Computed values

We ran DFT-r2SCAN on Sr2AuZn4Sn3 (P-4m2) and found that its electric field gradient Vzz at Sr is -1.99 ×10²¹ V/m², its quadrupole asymmetry parameter for strontium is 0.74, its Sr NQCC (absolute value) is 14.6 MHz and its highest Sr NQR frequency is 2.33 MHz.